r2SCAN meta-GGA gives ordered HfSb0.5As0.5 (R3m) an absolute value of eQV_zz/h at the arsenic nucleus of 13.3 MHz and a highest-frequency As NQR line of 6.64 MHz. r²SCAN+U+rVV10 gives Cr1 I6 Na1 Rb2 (C2/m) a conduction-band density-of-states effective mass of 6.6 mₑ, an effective DOS Nc (T = 300 K) of 4.3e+20 cm⁻³, an energy distance to the next-lowest conduction band with the same spin orientation of 0.00 eV, a valence-band hole effective mass of 1.3 mₑ, a hole density-of-states effective mass of 2.5 mₑ and a 300 K effective density of valence-band states NV of 9.6e+19 cm⁻³.